[DFT-HSE06] V_O + H + F complex near the a-HfO2/a-InGaZn4O7 interface, 0.6 Å into the a-InGaZn4O7 from interface 1 (remark: one site in one model; this method missed its lab check): isotropic H-1 hyperfine coupling of the atom with the most spin (charge state +1) = 803.3 MHz